DFT results

1. NbNiOs in Pnma: r2SCAN meta-GGA net magnetic moment μ 0.00 μB/atom
2. Ta2ReMn in Fm-3m: r2SCAN meta-GGA calculated density 16.38 g cm⁻³, formation energy ΔEcp relative to the most competing phases 29 meV per atom, atomization energy per atom 6.96 eV atom⁻¹, DOS at the Fermi level 0.22 per eV per atom
3. SrV2O4 in P2_1/c: r2SCAN+U largest atomic magnetic moment 1.52 Bohr magnetons, net magnetization 0.00 T, FM stabilisation energy against the most favourable competing order -8 meV per magnetic atom
4. Cu2Ta3NbO11 in Cc: r2SCAN meta-GGA shear modulus 58 GPa, Young's modulus 158 GPa
5. ScMg3Al4B16 in P6/mmm: r2SCAN meta-GGA E_form -0.27 eV atom⁻¹
6. trifluorosulfonium tetrafluoroborate in Pnma: r2SCAN+rVV10 calculated density 2.64 g cm⁻³, formation energy ΔEcp relative to the most competing phases -36 meV per atom, atomization energy per atom 4.08 eV atom⁻¹
7. Ni3Sn in Fm-3m: r2SCAN meta-GGA E_form -0.08 eV atom⁻¹ [experiment: Ni3Sn (LT, P63/mmc): formation enthalpy = -99.6 kJ/mol, or -0.258 eV/atom (298 K, nominal composition Ni0.74Sn0.26, tin solution calorimetry)]
8. ZrV(BO3)2 in R-3, temperature: 300: Boltzmann equation in r2SCAN mean phonon Γ/ω at 300 K (r2SCAN BTE) 1.04 %, r2SCAN BTE coherent share of κ_lat at 300 K 2.25 %